Compound; Space group; Theory; C33 [GPa]; C44 [GPa]; ν_H; Polycrystalline P-wave velocity [km/s]; Polycrystalline transverse sound velocity [km/s]; Debye temperature from elastic constants [K]
Ni6Ga8Al; R-3, #148; DFT-PBEsol; 313.8; 69.90; 0.272; 5.657; 3.166; 440.8